bare Mo(110), surface Mo atom (bonded to 10 Mo, and to Cl and Sn of the adsorbate; 0.1 Å above the adsorbate-free surface's top heavy atom; one of 3 alike) beside reacted SnCl4 (split into Sn (on Mo) and 4 × Cl (on Mo)), coverage 0.89 per nm²; r2SCAN ΔSCF on r2SCAN+rVV10 geometries (remark: its lab check passed, but had no case like this; other products may be lower); BE(Mo 3d5/2) relative to the Fermi edge with single-line experimental calibration 227.82 eV; XPS chemical shift of Mo 3d5/2 from the substrate component -0.07 eV; ΔBE_initial(Mo 3d5/2) vs. substrate peak 0.03 eV; relaxation contribution to the Mo 3d5/2 chemical shift with respect to the substrate peak -0.10 eV